{"formula": "methylated amorphous SiO2 (a model of SiOCH), with 2.8 Si-CH3 and 1.4 OH per nm²", "case": "tricarbonyl(1,3-cyclohexadiene)ruthenium adsorbed on a full inhibitor layer of (dimethylamino)trimethylsilane (bound by SiMe3(NMe2) + H* → SiC3H9* + C2H7N; 0.7 per nm²), 1.45 nm² cell", "xc": "optB88-vdW//r²SCAN+rVV10", "remark": "not checked against measurements; one patch of a glass that a learned potential made; the slab may have a lower form", "molecular adsorption energy (negative if bound) [eV]": -0.84}
{"formula": "W(110) (clean surface)", "case": "tetraisopropoxohafnium adsorbed on a full inhibitor layer of (dimethylamino)trimethylsilane (bound by SiMe3(NMe2) → SiC5H14N* + ½ H2; 2.0 per nm²), lateral cell area: 1.48 nm²", "xc": "rev-vdW-DF2//r²SCAN+rVV10", "remark": "not checked against measurements", "molecular adsorption energy (negative if bound) [eV]": -0.73}
{"formula": "Ru(0001) (clean surface)", "case": "HfCl4 adsorbed on a full inhibitor layer of benzaldehyde (bound by benzaldehyde → C7H5O* + ½ H2; 2.5 per nm²), lateral cell area: 1.57 nm²", "xc": "r²SCAN+rVV10", "remark": "not checked against measurements; the inhibitors move aside, over an unknown barrier", "molecular adsorption energy (negative if bound) [eV]": -1.31}
{"formula": "amorphous Si3N4 surface with 4.3 NH2 nm⁻² and 4.3 NH nm⁻²", "case": "octylphosphonic acid adsorbed, lateral cell area: 2.33 nm²", "xc": "rev-vdW-DF2//r²SCAN+rVV10", "remark": "not checked against measurements; one patch of a glass that a learned potential made; the slab has a lower form", "molecular adsorption energy (negative if bound) [eV]": -1.73}